| Crystal | Symmetry | Theory | Remark | Result | measured |
|---|---|---|---|---|---|
| CeCr2Si2C | P4/mmm | PBE | - | shear modulus 116.1 GPa; Young's modulus 284 GPa | - |
| NbSn13 | Pm | r2SCAN | - | volume 27.2 Å³ per atom | - |
| Ba2C2O | P-3m1 | PBE | - | net moment 0.00 μB per atom | - |
| GeB2O5 | C2221 | PBE | - | energy of formation -2.09 eV per atom | - |
| LaPd5Au2 | P4/mmm | r2SCAN+rVV10 | - | volume 17.1 Å³ per atom | - |
| YWC2 | P6_3/mmc | PBE | - | density 9.49 g/cm³; cohesive energy 7.22 eV/atom; states at Fermi level 0.34 per eV per atom | - |
| LuYF6 | P-6 | HSE06 | - | energy of formation -4.27 eV per atom | - |
| CeRe4B4 | P4_2/n | PBE | - | largest atomic moment 0.28 μB; magnetisation 0.04 T; size of the spin polarisation at Fermi level 21 %; lead of parallel spins over the best other order 1 meV per magnetic atom | - |
| LaMgBeH7 | P1 | QSGW | - | calculated band gap 5.27 eV | - |
| LiV2F7 | C2221 | r2SCAN+rVV10 | the magnetic order is undecided | net moment 0.40 μB per atom | - |
| Eu3Cu2P2N | I4/mmm | r2SCAN | the magnetic order is undecided | largest atomic moment 6.70 μB; magnetisation 1.59 T; size of the spin polarisation at Fermi level 93 %; lead of parallel spins over the best other order 2 meV per magnetic atom | - |
| Ba2SbCl | P2_1/c | HSE06 | - | calculated band gap 1.90 eV | - |
| BaHgSiTe4 | I222 | HSE06 | - | calculated least direct gap 1.12 eV | - |
| Li2YBiI6 | P2_1/m | r2SCAN+D4 | - | density 4.70 g/cm³; energy above competing phases 54 meV/atom | - |
| aluminum orthoborate | C2/c | PBE | - | net moment 0.00 μB per atom | - |
| thallium selenoiodide | P4/mnc | r2SCAN+rVV10 | - | density 7.46 g/cm³; energy above competing phases -8 meV/atom; cohesive energy 2.71 eV/atom | density = 7.4 g/cm³ (tetragonal) |